{"formula": "PTeS2", "sg": "#1", "xc": "HSE06+D3(BJ)", "calculated band gap [eV]": 1.51}